DFT results

When Cs2CuBrCl6 (space group I4/mmm, no. 139) is calculated with GGA-PBEsol, the bulk modulus B is 16 GPa.

We ran MACE-MPA-0 (machine-learned potential) on V5Al4 (space group I4/mmm) and found that its bulk modulus B is 117 GPa.

When AgCu3Al3 (space group R3m, no. 160) is calculated with SevenNet-l3i5 (machine-learned potential), the bulk modulus B is 123 GPa.

We ran r²SCAN on LaCuGa (space group P63/mmc, no. 194) (remark: doubtful: it relaxed to a cell whose proportions differ from the given one's by over 8%) and found that its bulk modulus B is 69 GPa.

When Na2ThAs2 (space group P-3m1, no. 164) (cell parameters taken from Na2ThP2) is calculated with r²SCAN, the bulk modulus B is 66 GPa.

When CaY2O4 (space group Fd-3m, no. 227) is calculated with GGA-PBEsol, the bulk modulus B is 120 GPa.

We ran PET-OMat-S (machine-learned potential) on LaLuP2 (space group P4/mmm, no. 123) and found that its bulk modulus B is 77 GPa.

We ran r²SCAN on La2MnIr3P4 (space group P-4m2, no. 115) and found that its bulk modulus B is 169 GPa.

When CaZn2O3 (space group Immm, no. 71) is calculated with rigid-ion Morse (force field), the bulk modulus B is 140 GPa.

We ran MACE-MPA-0 (machine-learned potential) on Cd3Hg2ZnSe6 (space group P3m1, no. 156) and found that its bulk modulus B is 41 GPa.

We ran HSE06+D3(BJ) on 1T-ZrSe2 (space group P-3m1) (at 0.5 GPa) and found that its bulk modulus B is 47 GPa.

When Na2ThP2 (space group P-3m1, no. 164) is calculated with MACE-MPA-0 (machine-learned potential), the bulk modulus B is 46 GPa.